DFT results

Q: What does r²SCAN give for an O atom (bonded to 3 In and 1 Ga at 1.84 to 2.61 Å) in amorphous InGaZnO4 of low density (5.53 g/cm³) (defect-free, quenched sample 5) (remark: such values missed their lab check; a learned potential made the glass)?
A: The quadrupole coupling C_Q of ¹⁷O is 3.57 MHz and the field-gradient asymmetry η is 0.26.